Simulation summary

When CdS (space group P6₃mc, No. 186) (started as P63mc) is calculated with DFT (r2SCAN), the lattice parameter along the a axis is 4.164 Å, the c-axis lattice parameter is 13.57 Å, the calculated density is 4.711 g/cm3, the nearest-neighbor distance averaged over all atoms is 2.547 Å and the shortest interatomic distance involving Cd is 2.546 Å. In experiments on CdS (wurtzite, zincblende), the density is 4.82 g/cm³ (300 K).
We ran DFT (r2SCAN) on CSi₂ (space group P3m1, No. 156) and found that its average volume per atom is 12.7 A^3/atom.